First-principles data

Calculations on the reaction N-H* + Ga(NMe2)3 → N-Ga(NMe2)2* + HNMe2 (first ligand exchange) on GaN(10-10), outermost Ga atoms each bonded to one NH2, outermost N atoms each bonded to one H (0.99 nm² cell) with rev-vdW-DF2//r2SCAN+rVV10 (remark: r2SCAN+rVV10 missed its lab check on barriers; the path ends above the lowest product, and the step's own rise may be far lower) yield an overall barrier height, largest energy difference between any state and a later, higher one, counting desorption of 1.65 eV.
Calculations on the ligand transfer F* + B(CH3)3 → CH3* + BF(CH3)2, which hands CH3 to a top Al atom (originally bonded to 2 O and 2 F) on amorphous Al2O3 (7.2 F nm⁻²) (1.11 nm² cell) with rev-vdW-DF2//r2SCAN+rVV10 (remark: r2SCAN+rVV10 missed its lab check on barriers; a more strongly bound state lies off this path; one patch of a glass that a learned potential made; the surface is metastable, as it has a lower form) yield a maximum energy climb along the path through desorption, from any state to a later one of 0.63 eV.
Calculations on F outdiffusion at Mo(321) (stepped surface) (the most weakly bound atom of an adsorbed layer of 10.8 F atoms/nm² (6 per cell), with the others left on the surface, from its most stable site 2.15 to 4.3 Å deep to that up to 2.15 Å deep) with rev-vdW-DF2 (remark: not checked against measurements) yield an overall ΔE‡ (no ZPE correction) of 0.32 eV, a ZPE-corrected barrier minus uncorrected barrier of -0.03 eV and a ν_0(300 °C) of 8.3e+12 s⁻¹.
With RPBE on rescaled rev-vdW-DF2 geometries, we obtain for outward diffusion of H at the Al-terminated γ-TiAl(110) surface (indices of the four-atom cell, the most weakly bound atom of an adsorbed layer of 10.2 H atoms/nm² (7 per cell), with the others left on the surface, from its most stable site 2.15 to 5 Å deep to that up to 2.15 Å deep) (remark: not checked against measurements) an overall ΔE‡ (no ZPE correction) of 0.50 eV.
Calculations on the reaction (O)2Hf(NEtMe)2* + H2O → (O)2Hf(NEtMe)(OH)* + HNEtMe (co-reactant's ligand exchange; following O-H* + Hf(NEtMe)4 → O-Hf(NEtMe)3* + HNEtMe and then O-H* + O-Hf(NEtMe)3* → (O)2Hf(NEtMe)2* + HNEtMe; the grafted Hf is bonded to three O of the surface) on hydroxylated monoclinic HfO2(-111) with 2.3 terminal and 2.3 bridging OH/nm² (1.31 nm² cell) with r2SCAN+rVV10 (remark: this method missed its lab check on barriers; the path ends above the lowest product, and the step's own rise may be far lower) yield an overall barrier height, largest energy difference between any state and a later, higher one, counting desorption of 1.44 eV.
Calculations on the reaction O-H* + Ta(NtBu)(NEt2)3 → O-Ta(NtBu)(NEt2)2* + HNEt2 (first ligand exchange) on non-crystalline Ta2O5 with 4.7 surface OH per nm² (1.27 nm² cell) with rev-vdW-DF2//r2SCAN+rVV10 (remark: r2SCAN+rVV10 missed its lab check on barriers; no saddle was found; one patch of a glass that a learned potential made; the barrier from the intact adsorbed state is unknown) yield an overall barrier height, largest energy difference between any state and a later, higher one, counting desorption of 0.64 eV.
Calculations on fluorine in-diffusion at the Ni-terminated δ-Ni2Si(100) surface (axes b < a < c, the most weakly bound atom of an adsorbed layer of 9.6 F atoms/nm² (5 per cell), with the others left on the surface, from its most stable site on the surface to that up to 2.15 Å deep) with r2SCAN+rVV10 on rescaled rev-vdW-DF2 geometries (remark: not checked against measurements; the layer reconstructs the surface, and other reconstructions may be lower; metastable, as a structure with another adatom moved lies lower; the saddle leads to a state with another adatom moved) yield an overall ΔE‡ (no ZPE correction) of 2.90 eV.
With HSE06-D3(BJ)//r2SCAN+rVV10 with a ωB97M-V cluster correction, we obtain for the etch step (*Ge)GeH3 + H(g) → *Ge• + GeH4(g) (H• breaking the last Ge-Ge back bond) on Ge(111) capped by a monolayer of H, one on each topmost Ge (1.25 nm² cell) (remark: r2SCAN+rVV10 missed its lab check on barriers; no saddle was found; semilocal DFT tends to lower or remove radicals' barriers) a maximum energy climb along the path through desorption, from any state to a later one of 0.24 eV.
With r2SCAN+rVV10 on rescaled rev-vdW-DF2 geometries, we obtain for N diffusion into the Al/Ni-terminated NiAl(110) surface (the most weakly bound atom of an adsorbed layer of 5.7 N atoms/nm² (4 per cell), with the others left on the surface, from its most stable site on the surface to that up to 2.15 Å deep) (remark: not checked against measurements) an overall ΔE‡ (no ZPE correction) of 1.41 eV.
With rev-vdW-DF2, we obtain for near-surface diffusion of N away from the bulk in Al/Ir-terminated IrAl(110) (the most weakly bound atom of an adsorbed layer of 5.9 N atoms/nm² (3 per cell), with the others left on the surface, from its most stable site 2.15 to 4.3 Å deep to that up to 2.15 Å deep) (remark: not checked against measurements; the layer reconstructs the surface, and other reconstructions may be lower; a whole plane shifted sideways, so it may depend on the slab's size) an overall ΔE‡ (no ZPE correction) of 0.97 eV, a ZPE-corrected barrier minus uncorrected barrier of 0 eV and a ν_0(300 °C) of 5.2e+12 s⁻¹.
With RPBE//r2SCAN+rVV10, we obtain for the reaction O-Al(OMe)2* + H2O → O-Al(OH)(OMe)* + MeOH (co-reactant's ligand exchange; following O-H* + Al(OMe)3 → O-Al(OMe)2* + MeOH; the grafted Al is bonded to one O and one OH of the surface) on low-cristobalite SiO2(101) carrying 4.9 single (Q³) SiOH groups per 100 Å² (1.63 nm² cell) (remark: r2SCAN+rVV10 missed its lab check on barriers; the path ends above the lowest product, and the step's own rise may be far lower) a largest energy rise from any state to any later state along the reaction coordinate, including product desorption of 1.28 eV.
With r2SCAN+rVV10 on rescaled rev-vdW-DF2 geometries, we obtain for H outdiffusion at Rh(211) (stepped surface) (1.4 H atoms/nm², from its most stable site up to 2.15 Å deep to that on the surface) (remark: the same calculation in rev-vdW-DF2 missed its lab check; the slab may have a lower magnetic state) an overall ΔE‡ (no ZPE correction) of 0.07 eV.
Calculations on the ligand transfer F* + TiCl4 → Cl* + TiFCl3, which hands Cl to a top Hf atom (originally bonded to 6 F) on HfF4 in the amorphous phase (1.39 nm² cell) with ωB97M-V//r2SCAN+rVV10 (remark: r2SCAN+rVV10 missed its lab check on barriers; a higher saddle may lie on the way; a lower path may exist; a more strongly bound state lies off this path; one site of one small amorphous model) yield a maximum energy climb along the path through desorption, from any state to a later one of 0.82 eV.
With BEEF-vdW on rescaled rev-vdW-DF2 geometries, we obtain for inward transport of atomic phosphorus at the PtSi (011) facet terminated by silicon (axes b < a < c, 1.3 P atoms/nm², from its most stable site on the surface to that up to 2.37 Å deep) (remark: not checked against measurements; the saddle leads to a state with a displaced host atom) an overall ΔE‡ (no ZPE correction) of 2.73 eV.
Calculations on out-diffusion of F at the ε-TaN(10-11) surface terminated by N (1.2 F atoms/nm², from its most stable site 2.15 to 4.3 Å deep to that up to 2.15 Å deep) with BEEF-vdW on rescaled rev-vdW-DF2 geometries (remark: not checked against measurements; the saddle leads to a state with a displaced host atom) yield an overall ΔE‡ (no ZPE correction) of 2.32 eV.
Calculations on F out-diffusion at the W(110) surface (the most weakly bound atom of an adsorbed layer of 10.5 F atoms/nm² (6 per cell), with the others left on the surface, from its most stable site up to 2.15 Å deep to that on the surface) with rev-vdW-DF2 (remark: not checked against measurements; the saddle leads to a state with another adatom moved) yield an overall ΔE‡ (no ZPE correction) of 0.12 eV, a ZPE-corrected barrier minus uncorrected barrier of -0.02 eV and a ν_0(300 °C) of 5.9e+12 s⁻¹.
With r2SCAN+rVV10, we obtain for the ligand transfer F* + SiBr4 → Br* + SiFBr3, which hands Br to a top Al atom (originally bonded to 4 F and 2 O) on amorphous AlOF (1.39 nm² cell) (remark: this method missed its lab check on barriers; a lower path may exist; includes a rearrangement after desorption; one site of one small amorphous model; the barrier may be largely the molecule's release from another site; the starting site has a lower form) a maximum energy climb along the path through desorption, from any state to a later one of 1.34 eV.
With RPBE on rescaled rev-vdW-DF2 geometries, we obtain for inward diffusion of F at the Si-terminated hexagonal MoSi2(10-11) surface (the most weakly bound atom of an adsorbed layer of 9.8 F atoms/nm² (7 per cell), with the others left on the surface, from its most stable site up to 2.15 Å deep to that 2.15 to 4.3 Å deep) (remark: not checked against measurements; a whole plane shifted sideways, so it may depend on the slab's size) an overall ΔE‡ (no ZPE correction) of 1.03 eV.
Calculations on inward diffusion of C at the Si/Ti-terminated Ti5Si3(0001) surface (2.1 C atoms/nm², from its most stable site up to 2.15 Å deep to that 2.15 to 4.3 Å deep) with BEEF-vdW on rescaled rev-vdW-DF2 geometries (remark: not checked against measurements) yield an overall ΔE‡ (no ZPE correction) of 3.58 eV.
With RPBE on rescaled rev-vdW-DF2 geometries, we obtain for N out-diffusion at the Ru(10-11) surface (the most weakly bound atom of an adsorbed layer of 4.5 N atoms/nm² (3 per cell), with the others left on the surface, from its most stable site up to 2.15 Å deep to that on the surface) (remark: not checked against measurements) an overall ΔE‡ (no ZPE correction) of 0.00 eV.
Calculations on inward diffusion of H at the Si-terminated MnP-type RhSi(011) surface (axes b < a < c, the most weakly bound atom of an adsorbed layer of 10.1 H atoms/nm² (8 per cell), with the others left on the surface, from its most stable site on the surface to that up to 2.15 Å deep) with r2SCAN+rVV10 on rescaled rev-vdW-DF2 geometries (remark: not checked against measurements) yield an overall ΔE‡ (no ZPE correction) of 1.10 eV.
With RPBE on rescaled rev-vdW-DF2 geometries, we obtain for outward N diffusion at ZrSi2(021) (Si-terminated) (axes c < a < b, the most weakly bound atom of an adsorbed layer of 9.8 N atoms/nm² (6 per cell), with the others left on the surface, from its most stable site 2.58 to 5.16 Å deep to that up to 2.58 Å deep) (remark: not checked against measurements; the layer reconstructs the surface, and other reconstructions may be lower) an overall ΔE‡ (no ZPE correction) of 0.50 eV.
With HSE06-D3(BJ)//r2SCAN+rVV10, we obtain for the etch step (*Cl)2(*O)TiCl2 → the surface without it + TiCl4(g) (TiCl4 leaving; once the site has reacted with 4 HCl) on unmodified anatase TiO2(001) (1.28 nm² cell) (remark: not checked against measurements; it's only for a move to another site; other bonds change too; the saddle may be that of another motion; the surface is metastable, as it has a lower form) a maximum energy climb along the path through desorption, from any state to a later one of 2.31 eV.
With RPBE on rescaled rev-vdW-DF2 geometries, we obtain for F out-diffusion at the Ru/Si-terminated (110) face of RuSi with the CsCl structure (1.4 F atoms/nm², from its most stable site up to 2.15 Å deep to that on the surface) (remark: not checked against measurements; the shallow and deep sites lie at nearly one depth; a host atom moved far off its site; metastable, as a structure with a displaced host atom lies lower; the saddle leads to a state with a displaced host atom) an overall ΔE‡ (no ZPE correction) of 0.04 eV.